Crystal  Case  Theory  Remark  Si 2p3/2 binding energy (referenced to the vacuum level of the adsorbate-free surface, calibrated to one measured line) [eV]  Si 2p3/2 core-level shift with respect to the substrate line [eV]  Si 2p3/2 XPS shift due to initial-state effects, measured from the substrate's own peak [eV]  Final-state contribution to the Si 2p3/2 core-level shift relative to the substrate peak [eV]
adsorbate-free Si(100) with buckled Si-Si dimers in a p(2×2) arrangement  surface Si atom (bonded to 3 Si, and to Pt of the adsorbate; 0.2 Å below the adsorbate-free surface's top heavy atom) beside reacted Pt(MeCp)Me3 (split into C8H13Pt (on Si) and CH3 (on Si)), coverage 0.85 per nm²  r2SCAN ΔSCF on r2SCAN+rVV10 geometries  its lab check passed, but had no case like this; other products may be lower  103.72  -0.52  -0.47  -0.05